Task: estimate the r²SCAN + Boltzmann transport result for CsCl-type RuAl(110) with one adsorbed Al atom per cell (101 Å² surface cell) (remark: this method missed its lab check on pure metals).
Answer: diffuseness 1 - p of electron scattering (share of drift momentum lost, 0 if specular) 0.537, added resistivity times thickness per surface of a thick film (averaged over current directions) 5.86 μΩ cm nm, added resistivity times thickness per surface of a thick film (current along [001]) 2.11 μΩ cm nm, added resistivity times thickness per surface of a thick film (current along [1-10]) 9.61 μΩ cm nm, diffuse-scattering cross-section per defect 12.7 Å² and rise in resistivity times thickness over the clean surface's, scaled to one defect per nm² 1.38 μΩ cm nm

Task: estimate the PBEsol + spin-orbit coupling + Boltzmann transport result for Si-terminated C49 HfSi2(010) with a flat, clean surface (as-cut d12 = 2.10 Å, second layer (Hf), 1x1 surface unit cell) (remark: the same calculation in r2SCAN missed its lab check on pure metals).
Answer: diffuseness 1 - p of electron scattering (share of drift momentum lost, 0 if specular) 0.049, added resistivity times thickness per surface of a thick film (averaged over current directions) 1.11 μΩ cm nm, added resistivity times thickness per surface of a thick film (current along [001]) 0.13 μΩ cm nm, added resistivity times thickness per surface of a thick film (current along [100]) 2.10 μΩ cm nm, diffuseness 1 - p of electron scattering (share of drift momentum lost, 0 if specular) (before relaxation) 0.038 and added resistivity times thickness per surface of a thick film (if it were fully diffuse) 22.69 μΩ cm nm

Q: What does r²SCAN + Boltzmann transport give for fcc Ir(100) with 0.75 ML of Ir adatoms on random lattice sites (ensemble average over 2 supercells, each 118 Å² in surface area) (remark: this method missed its lab check)?
A: The diffuseness 1 - p of electron scattering (share of drift momentum lost, 0 if specular) is 0.812 and the added resistivity times thickness per surface of a thick film is 6.02 μΩ cm nm.

Task: estimate the LAK + Boltzmann transport result for Al-terminated θ-CuAl2(100) roughened by 0.5 monolayer of its own atoms on random lattice sites (average of 2 samples, as-cut top layer 1.09 Å above the next (Al) layer, surface cell area 115 Å²) (remark: the same calculation in r2SCAN missed its lab check on pure metals; the bare face reconstructs in this cell).
Answer: diffuseness 1 - p of electron scattering (share of drift momentum lost, 0 if specular) 0.769, added resistivity times thickness per surface of a thick film (averaged over current directions) 11.44 μΩ cm nm, added resistivity times thickness per surface of a thick film (current along [001]) 10.27 μΩ cm nm and added resistivity times thickness per surface of a thick film (current along [010]) 12.62 μΩ cm nm

Q: What does r²SCAN + Boltzmann transport give for Al-terminated CsCl-type NiAl(111) with one adsorbed N atom per cell (128 Å² surface cell) (remark: this method missed its lab check on pure metals)?
A: The diffuseness 1 - p of electron scattering (share of drift momentum lost, 0 if specular) is 0.837, the added resistivity times thickness per surface of a thick film is 13.21 μΩ cm nm, the diffuse-scattering cross-section per defect is 7.9 Å² and the rise in resistivity times thickness over the clean surface's, scaled to one defect per nm² is 1.25 μΩ cm nm.

Q: What does LAK + Boltzmann transport give for thin melt-quenched TaN film on fcc Ir(100) (44 atoms/nm² layer, averaged over 2 samples, 118 Å² surface cell) (remark: the same calculation in r2SCAN missed its lab check; a learned potential made the layer)?
A: The diffuseness 1 - p of electron scattering (share of drift momentum lost, 0 if specular) is 0.746 and the added resistivity times thickness per surface of a thick film is 5.60 μΩ cm nm.

Q: What does LAK + Boltzmann transport give for Ta/Rh(111) (fcc) with one Ta adatom per cell (surface unit cell of area 100 Å²) (remark: the same calculation in r2SCAN missed its lab check)?
A: The diffuseness 1 - p of electron scattering (share of drift momentum lost, 0 if specular) is 0.844, the added resistivity times thickness per surface of a thick film is 4.37 μΩ cm nm, the diffuse-scattering cross-section per defect is 19.0 Å² and the rise in resistivity times thickness over the clean surface's, scaled to one defect per nm² is 0.98 μΩ cm nm.

Q: What does r²SCAN + Boltzmann transport give for D022 Al3Hf(112) with 7.8 O atoms per nm², deposited at random and annealed (ensemble average over 2 supercells, each 116 Å² in surface area) (remark: this method missed its lab check on pure metals)?
A: The diffuseness 1 - p of electron scattering (share of drift momentum lost, 0 if specular) is 0.926, the added resistivity times thickness per surface of a thick film (averaged over current directions) is 24.56 μΩ cm nm, the added resistivity times thickness per surface of a thick film (current along [11-1]) is 29.63 μΩ cm nm and the added resistivity times thickness per surface of a thick film (current along [1-10]) is 19.48 μΩ cm nm.